Benchmark for Ta2Be (I4/mcm)

Lattice constant c. Calculations give 4.84 Å with DFT (PBEsol). Experiment gives 4.892 Å (CuAl2 type) and 4.89 Å (C16).

Lattice constant a. Calculations give 5.989 Å with DFT (PBEsol). Measurements give 6.01 Å (C16), 5.997 Å (CuAl2 type) and 5.99 Å (CuAl2 type).